Calculated properties

crystal	symmetry	case	method	net magnetic moment [μB per atom]	lab value
B20 MnSi	#198	-	DFT (PBEsol)	0.46	saturation moment per atom = 0.2 μB (B20, spontaneous moment per Mn; helimagnetic in zero field)
Hf-Ti-Cu compound HfTi2Cu3	#164	lattice fixed to that of HfTi2Zn3	HSE06 hybrid DFT	0.54	-